Computed values

Crystal	Symmetry	Case	Theory	Remark	Result
AgF3	C2/c	start: r²SCAN	G₀W₀@r²SCAN	-	smallest direct energy gap from single-shot GW with r²SCAN orbitals and eigenvalues 1.43 eV; difference between the direct and fundamental band gaps (G0W0 from r2SCAN) 0.02 eV
ordered Sn₀.₅Si₀.₅O₂	#141	-	HSE06	-	theoretical energy gap 4.25 eV
Tm2Ni3Si5	Ibam	-	r2SCAN	-	volume per atom 14.5 Å^3/atom
Cr2 Si1	#140	(101) slab	r2SCAN	-	surface energy per unit area 1.59 J m-2
As1 Hf4 Ir2 Pd2 Sb1 Sn2	#160	(112̄0) slab	r2SCAN	-	vacuum work function 4.19 eV
Ca2 Hf1 O6 Zr1	#14	-	HSE06, of the electrons alone, at long wavelengths	-	optical birefringence 0.014; refr. index 1.982
Si2 Ti3	#186	-	r2SCAN	the magnetic order is undecided	net spin moment 0.00 μB per atom
Cr3 O5 Rb1	#11	(001) slab	r2SCAN	-	H₂ adsorption energy ΔE_ads in the molecular state from r2SCAN -0.10 eV
SrPtO3	Pbca	-	r2SCAN	-	net spin moment 0.00 μB per atom
Ge2 Ir2 Ru1 Ti2	#160	-	r2SCAN	-	density 11.22 g/cm^3; E_compound − E_competing phases -63 meV atom⁻¹; cohesive energy (E_coh) 6.21 eV/atom
Ge1 Ir1 Mg1 Rh1 Ru1 Si1	#62	-	r2SCAN	-	density 10.56 g/cm^3; cohesive energy (E_coh) 5.38 eV/atom; total DOS at the Fermi energy 0.296 per eV per atom
Al9 Ba2	#167	-	r2SCAN	-	root mean square Fermi velocity 6.72 10⁵ m/s; ωp,a 2.95 eV; ωp,b 2.95 eV; ωp,c 4.67 eV